First-principles data

compound, space group, theory, surface energy γ [J m⁻²]
orthorhombic Ga2Co3Ge2(010) surface, Immm, r2SCAN+rVV10, 1.54
monoclinic In2AgAsSe2(33-1) surface, Cc, r2SCAN, 0.43